crystal; symmetry; case; method; remark; result
amorphous In-Ga-Zn oxide (In:Ga:Zn = 1:3:6); -; "O atom (bonded to 1 In, 1 Ga and 2 Zn; to 1 Ga and 2 Zn without the defect; 3.04 Å from the defect) at an O vacancy (charge 0; the missing O was bonded to 1 In and 2 Zn; nearest metals Zn at 1.6 Å, Zn at 1.7 Å, In at 1.9 Å, Zn at 3.0 Å and Zn at 3.0 Å)"; DFT-r2SCAN; "not checked against measurements; a learned potential made the glass; with the core hole its sign may differ"; "initial-state O 1s core-level shift (CLS) from the mean O binding energy in the defect-free film 0.23 eV; initial-state ΔBE(O 1s) vs. the same atom without the defect 0.08 eV"
the aqueous equilibrium [Pt(OH)(H2O)3]⁺ ⇌ [Pt(OH)2(H2O)2] + H⁺; -; -; LC-ωPBE-D3(BJ)/SMD//B3LYP-D4 with no outer waters and a literature proton hydration energy; "the same calculation in ωB97M-V/SMD missed its lab check; the method's mean absolute error on like measurements is 4.1 log units"; pKa (25 °C) 4.2
gas-phase reaction GaMe3 + HF → GaMe2F + CH4; -; -; r2SCAN-D4//PBE0-D3(BJ); "not checked against measurements; the barrier from the reactants' complex may be much higher"; H_TS − ΣH(separated reactants) at 298 K, one step -6.6 kJ/mol
carbon-alloyed rutile TiO₂ containing 1 C in place of Ti per 8 formula units; -; stress-free, space group Cm, the ideal rutile cell's axes a ≤ b; DFT-PBEsol; "not checked against measurements; undoped rutile TiO2 comes out much too soft; includes local shifts around the defects"; "mean polar displacement Δ_Ti along a 0.046 Å; mean Ti polar displacement along the b axis 0.011 Å; average polar displacement of Ti along c 0.000 Å"
gaseous C2H3; -; name: vinyl radical; ωB97M-V//ωB97X-D3(BJ); -; "C 2p character of the added electron's orbital in the geometry-optimised anion 69 %; C 2s character of the added electron's orbital in the geometry-optimised anion 16 %; H 1s character of the added electron's orbital in the geometry-optimised anion 11 %; rms radius of the anion orbital holding the extra electron after geometry relaxation 1.5 Å"
clean Mo(110) surface; -; "reaction Mo(cht)(CO)3 → Mo(cht)(CO)2* + CO* (Mo(cht)(CO)3 = tricarbonyl(cycloheptatriene)molybdenum) at a full inhibitor layer of butylphosphonic acid (bound by BuPO3H2 → PC4H10O3* + ½ H2; 5.9 per nm²), less one molecule per cell,, 1.54 nm² supercell"; rev-vdW-DF2//r2SCAN+rVV10; "not checked against measurements; from a constrained structure, not a true saddle; the inhibitors move aside, over an unknown barrier; the reference layer relaxed to a lower form"; "apparent barrier (transition state vs. separated reactants) 7.66 eV; energy barrier with respect to the adsorbed state 8.16 eV; ΔE_TS = E_TS(with inhibitor) − E_TS(without inhibitor), best site on each surface 12.60 eV"
Al(110) slab, initially bare, with O surface coverage of 1.1 atoms per square nanometre; -; reaction 1/2 O2(g) → O(surface), 0.90 nm² surface cell; rev-vdW-DF2//r2SCAN+rVV10; r2SCAN+rVV10 missed its lab check; cumulative average reaction energy up to this coverage, starting from zero -4.09 eV
Ga2O3; C2/m; β-gallia-type structure, axes b < c < a, β = 104°, in shear on (100) along [011], other stresses relaxed; RPBE; "not checked against measurements; the crystal gives way abruptly"; engineering shear strain γ at the ideal shear strength 19.2 %